Crystal & Space group & Method & Remark & Energy of formation [eV/atom] \\
\hline
BeAg2SiTe4 & I-4 & HSE06 & - & -0.26 \\
LaNi2Ga & P63/mmc & r²SCAN+rVV10 & doubtful: it includes the strain energy of another functional's geometry & -0.50 \\
BaGa2Ge2 & Cmcm & PET-MAD-S 1.6 (machine-learned potential) & - & -0.49 \\
Ba2MgGe2O7 & P-421m & vdW-DF2 & doubtful: it includes the strain energy of another functional's geometry & -2.63 \\